DFT-PBEsol run on monoclinic Ge4LuSc3 (Cm, monoclinic) finished: longitudinal sound velocity vl (polycrystalline) = 5.245 km s⁻¹, polycrystalline shear wave velocity = 3.088 km s⁻¹, Debye temperature (elastic) = 381.4 K